Computed values

Within r2SCAN+rVV10, W adatom on W(110), ε_biax = +3% is found to have a minimum adatom–W distance in the ground-state adsorption geometry of 2.45 Å, a height above the topmost atom of the clean surface at the most stable adsorption site of 1.78 Å, a Bader partial charge at the energetically preferred site of -0.24 e and a magnitude of the adatom's Hirshfeld magnetic moment (spin only) at the lowest-energy site of 0.00 μB.